DFT results

clean RuAl(110) surface, surface Ru atom (bonded to 6 Al and 4 Ru, and to Cl of the adsorbate; 0.1 Å above the adsorbate-free surface's top heavy atom; one of 2 alike) beside intact adsorbed SiHCl3, adsorption density 1.00 nm⁻² / RPBE ΔSCF on r2SCAN+rVV10 geometries (remark: its lab check passed, but had no case like this; at best metastable, as a reacted form is lower) / ΔE<sub>B</sub>(Ru 3d5/2) relative to the substrate line 0.00 eV
bare NiSi(010), in the setting Pnma, whose b is the shortest axis, Ru atom (in C10H10Ru; bonded to H and 9 C, and to Si of the surface) of reacted RuCp2 (rearranged), coverage 0.89 per nm² / RPBE ΔSCF on r2SCAN+rVV10 geometries (remark: not checked against measurements; the thin slab distorts; the surface is metastable, as it has a lower form; other products may be lower; less sure for a transition metal in a compound) / core-level Ru 3d5/2 binding-energy shift (relative to Ru bonded to 10 C in gaseous RuCp2, after adding the adsorbate-free surface's work function) -0.15 eV
clean Ir(111), Ru atom (in C10H8Ru; bonded to 10 C, and to 2 Ir of the surface) of reacted RuCp2 (split into C10H8Ru (on Ir) and 2 × H (on Ir)), adsorption density 0.98 nm⁻² / r2SCAN ΔSCF on r2SCAN+rVV10 geometries (remark: not checked against measurements; other products may be lower; less sure for a transition metal in a compound) / core-level Ru 3d5/2 binding-energy shift (relative to Ru bonded to 10 C in gaseous RuCp2, after adding the adsorbate-free surface's work function) 0.48 eV / initial-state part of the Ru 3d5/2 shift (relative to Ru bonded to 10 C in gaseous RuCp2, after adding the adsorbate-free surface's work function) 3.20 eV / final-state (screening) part of the Ru 3d5/2 shift (relative to Ru bonded to 10 C in gaseous RuCp2, after adding the adsorbate-free surface's work function) -2.72 eV
clean Ru(0001), Ru atom (in O2Ru; bonded to 2 O, and to 2 Ru of the surface) of reacted RuO4 (split into O2Ru (on Ru) and 2 × O (on Ru)), adsorption density 0.99 nm⁻² / PBEsol ΔSCF on r2SCAN+rVV10 geometries (remark: not checked against measurements; other products may be lower; less sure for a transition metal in a compound) / Ru 3d5/2 binding energy shift relative to Ru bonded to 4 O in gas-phase RuO<sub>4</sub>, with the work function of the adsorbate-free surface added -8.74 eV
bare Cu(111), Ru atom (in C5H5Ru; bonded to 5 C, and to 4 Cu of the surface) of the adsorbed product of the step RuCp2 → Ru(C5H5)* + C5H5*, coverage 1.14 per nm² / RPBE ΔSCF on r2SCAN+rVV10 geometries (remark: not checked against measurements; the product may have lower forms; less sure for a transition metal in a compound) / core-level Ru 3d5/2 binding-energy shift (relative to Ru bonded to 10 C in gaseous RuCp2, after adding the adsorbate-free surface's work function) -1.69 eV
Mo(110) slab with a p(2×1) array of O adatoms in threefold-coordinated hollows (½ monolayer), Ru atom (in O4Ru; bonded to 4 O, and to 2 Mo of the surface) of reacted RuO4 (split into O3Ru (on Mo) and O (on Mo)), adsorption density 0.89 nm⁻² / PBEsol ΔSCF on r2SCAN+rVV10 geometries (remark: not checked against measurements; other products may be lower; less sure for a transition metal in a compound) / Ru 3d5/2 binding energy shift relative to Ru bonded to 4 O in gas-phase RuO<sub>4</sub>, with the work function of the adsorbate-free surface added -8.86 eV
α-cristobalite SiO2(101) with 4.9 single silanols per nm², Ru atom (in H3N2Ru; bonded to 2 N, and to 2 O of the surface) of the adsorbed product of the step O-Ru(C5H5)* + N2H4 → O-Ru(NHNH2)* + CpH (earlier: RuCp2 binds at O-H and loses Cp as CpH), coverage 0.61 per nm² / HSE06 ΔSCF on r2SCAN+rVV10 geometries (remark: not checked against measurements; the product may have lower forms; about the mean of a spin-split line; less sure for a transition metal in a compound) / core-level Ru 3d5/2 binding-energy shift (relative to Ru bonded to 10 C in gaseous RuCp2) 1.48 eV